DFT results

reaction MoBr4* + Si* → MoBr3* + SiBr* on Mo/Si-terminated tetragonal MoSi2(110) | harmonic transition-state theory on optB88-vdW//rev-vdW-DF2 (remark: the same calculation in rev-vdW-DF2 missed its lab check on barriers) | log10 of the forward rate constant in s⁻¹ (200 °C, per site at unit coverages): 2.1 | log10 of the forward rate constant in s⁻¹ (300 °C, per site at unit coverages): 4.1 | log10 of the forward rate constant in s⁻¹ (400 °C, per site at unit coverages): 5.4 | log10 of the backward rate constant in s⁻¹ (300 °C, per site at unit coverages): 10.0